Simulation summary

According to r2SCAN, the (20-1) face of Ta18CdGe11 (C2, no. 5) has a surface energy of 1.71 J m⁻².
According to r2SCAN+rVV10, the (001) face of Ti3Sn5S12 (Pm, no. 6) has a surface energy of 0.25 J m⁻².
At the r2SCAN level, the (103) face of Ag2CdGeSe4 (I-4, no. 82) shows a surface energy of 0.40 J m⁻².
At the r2SCAN level, the (100) face of Ba2MgF6 (I4/mmm, no. 139) shows a surface energy of 0.61 J m⁻².
At the r2SCAN+U+rVV10 level, the (10-1) face of Ca4Fe9O17 (P1, no. 1) shows a surface energy of 1.22 J m⁻².
According to r2SCAN+rVV10, the (100) face of C15 CaPt2 has a surface energy of 1.65 J m⁻².
At the r2SCAN level, the (100) surface of BaCaGa4O8 (Imm2) shows a surface energy of 1.16 J m⁻².
According to r2SCAN, the (011) surface of CaAl2Se4 (Cccm) has a surface energy of 0.19 J m⁻².
At the r2SCAN level, the (110) face of La3Rh2B2N3 (I4/mmm, no. 139) shows a surface energy of 1.18 J m⁻².
At the r2SCAN+U+rVV10 level, the (2-1-14) face of CsMo3Cl7 (P-31c, no. 163) shows a surface energy of 0.19 J m⁻².
At the r2SCAN level, the (101) surface of Sr8Pd23HfO32 (I-4m2) shows a surface energy of 1.51 J m⁻².
At the r2SCAN level, the (21-31) face of LaRh3Ga2 (P6/mmm, no. 191) shows a surface energy of 1.62 J m⁻².
According to r2SCAN, the (101) face of Fe8Zn (I4/mmm, no. 139) has a surface energy of 2.32 J m⁻².
At the PBEsol level, the (10-10) face of WC-type ZrSe (P-6m2, no. 187) shows a surface energy of 1.56 J m⁻².
At the r2SCAN+rVV10 level, the (101) surface of CuAlTeS (I212121) shows a surface energy of 0.47 J m⁻².
According to r2SCAN+rVV10, the (332) face of Th3P4-type La3Te4 has a surface energy of 0.71 J m⁻².